Task: estimate the HSE06 on r²SCAN+rVV10 geometries result for layered hexagonal (held flat) GaN with La on 33.3% of the cation sites (clamped to the wurtzite phase's (0001) plane at +2% biaxial strain, one quasi-random Ga32La16N48 cell) (remark: not checked against measurements).
Answer: energy relative to the wurtzite film 282.4 meV per formula unit

Q: What does one-shot HSE06 on r²SCAN+rVV10 orbitals and geometries give for an unsupported 5-cation-layer Hf₀.₅Zr₀.₅O₂ (101) slab cleaved from the tetragonal P42/nmc phase (orientation given in the axes of a 3.6 × 3.6 × 5.2 Å cell, Hf planes alternating with Zr planes, 2 H₂O per surface, in-plane cell area 45 Å²) (remark: not checked against measurements; it may have no barrier to the lower form; sensitive to the arrangement of H; only metastable; the k-mesh can miss a band edge)?
A: The ionisation potential referenced to the higher of the two faces' vacuum levels is 7.64 eV, the IP (surface with the lower vacuum level) is 7.22 eV, the E_vac − E_CBM at the surface with the higher vacuum level is 1.79 eV, the electron affinity χ at the face with the lower vacuum level is 1.37 eV and the calculated energy band gap (counting any surface states) is 5.86 eV.